First-principles data

formula, system, theory, remark, breaking Ni-C bond distance at the TS [Å], net atomic Bader charges summed over the adsorbate in the transition state [e], zero-point energy contribution to the forward activation barrier [eV]
reaction Ni(CH₂CHCH₂)* → Ni* + CH₂CHCH₂* on Si-terminated NiSi₂(111) precovered with 7.8 Si per nm², supercell area of 1.15 nm², rev-vdW-DF2, the saddle has no imaginary mode on a rigid slab; DFT didn't follow the whole path, 3.56, -0.83, -0.04